DFT results

TaNiPt2 in I4/mmm, (001) surface, no spin by r2SCAN → surface formation energy 2.60 J/m²
Hf6Hg4Bi2N3 in C2/m, (001) surface by r2SCAN → surface formation energy 0.28 J/m²
(10-11)-oriented WTi6O3 surface in #194 by r2SCAN → surface formation energy 2.27 J/m²
(001)-oriented BiAg2BrF4 surface in #12 by r2SCAN (remark: may be polar) → surface formation energy 0.97 J/m²
GeSi in P-3m1, (20-21) surface by r2SCAN → surface formation energy 1.23 J/m²
(201)-oriented Hf3TiGe7TcF32 surface in #8 by r2SCAN+rVV10 → surface formation energy 0.18 J/m²
AgCuI2 in I-42d, (001) surface by r2SCAN+rVV10 → surface formation energy 0.26 J/m²
BaNi2Ge2 in I4/mmm, (102) surface, no spin by r2SCAN+rVV10 → surface formation energy 1.06 J/m²
(116)-oriented InZr3 surface in #51 by r2SCAN → surface formation energy 1.58 J/m²
(112)-oriented IrZrSi surface in #62 by r2SCAN → surface formation energy 2.15 J/m²
(11-1)-oriented Nb6I13F surface in #9 by r2SCAN+rVV10 → surface formation energy 0.18 J/m²
(10-11)-oriented Na2O2 surface in #189 by r2SCAN+rVV10 → surface formation energy 0.81 J/m²
(331)-oriented ZnRh2Ge surface in #225 by r2SCAN → surface formation energy 1.41 J/m²
NaLa(CN2)2 in I422, (001) surface by r2SCAN → surface formation energy 0.71 J/m²
(001)-oriented InSe surface in #58 by r2SCAN → surface formation energy 0.38 J/m²
(001)-oriented BiAl2Ti4 surface in #129 by r2SCAN → surface formation energy 0.60 J/m²
(113)-oriented W7Ti surface in #123 by r2SCAN → surface formation energy 3.68 J/m²
(100)-oriented Ru4TaHf3 surface in #229 by r2SCAN → surface formation energy 2.63 J/m²
(201)-oriented B20 SnRh surface by r2SCAN → surface formation energy 1.18 J/m²
(0001)-oriented Pb2Sc3N2 surface in #164 by r2SCAN → surface formation energy 0.31 J/m²
(111)-oriented ThSr2Si4O12 surface in #125 by PBEsol → surface formation energy 1.28 J/m²
Cs2Sn2W3O12 in P213, (100) surface by r2SCAN → surface formation energy 0.24 J/m²
(100)-oriented Zn4Ba4Ge19 surface in #121 by r2SCAN → surface formation energy 0.72 J/m²
(311)-oriented Co2Ta4N surface in #227 by r2SCAN → surface formation energy 3.07 J/m²